| Crystal | Symmetry | Case | Method | net μ_spin per cell [Bohr magnetons] | Largest atomic spin magnetic moment [Bohr magnetons] |
|---|---|---|---|---|---|
| CsSrF3 | Pm-3m | K substituting for Sr, 1 in 8 | r²SCAN+D3(BJ) | 0.977 | 0.158 |